wurtzite ZnO with 16.7% Li and 16.7% In on the cation sublattice, stress-free, one quasi-random Zn32Li8In8O48 cell
functional: r2SCAN+rVV10
mean Z*⊥(O), perpendicular to c: -2.04 e
average Born effective charge of O along the c axis: -2.11 e

Ca,O-codoped wurtzite AlN with 8.33% of the cation sites occupied by Ca and 8.33% of the anion sites by O, stress-free, one quasi-random Al44Ca4N44O4 cell
functional: r2SCAN+rVV10
mean Z*⊥(O), perpendicular to c: -2.22 e
average Born effective charge of O along the c axis: -2.37 e

yttrium-doped wurtzite Zn₀.₆₇Mg₀.₃₃O (8.33% of the cation sites) with 4.17% compensating cation vacancies, stress-free, one quasi-random Zn26Mg16Y4O48 cell
functional: r2SCAN+rVV10
mean Z*⊥(O), perpendicular to c: -2.00 e
average Born effective charge of O along the c axis: -2.07 e

wurtzite Zn0.67Mg0.33O with Se on 8.33% of the anion sites, stress-free, one quasi-random Zn32Mg16O44Se4 cell
functional: r2SCAN+rVV10
mean Z*⊥(O), perpendicular to c: -2.05 e
average Born effective charge of O along the c axis: -2.12 e